DFT results

monoclinic HfO2 [P21/c], Mg on Hf's site next to interstitial Li, charge 0, spin 1/2, about C1 symmetry, nucleus: Li with 5 O at 1.85 to 2.18 Å, 1 Mg at 2.35 Å and 2 Hf at 2.74 to 2.78 Å, part of the defect, 2.18 Å from the atom with the most spin | DD-PBE0 on HSE06 geometries (remark: this charge is never the stable one) | isotropic ⁷Li hyperfine coupling a: -3.48 MHz | axial ⁷Li hyperfine coupling b (A∥ = a + 2b): 2.51 MHz | quadrupole coupling eQVzz/h of ⁷Li: 0.12 MHz | net spin on the atom (in its Voronoi cell): 0.001 electrons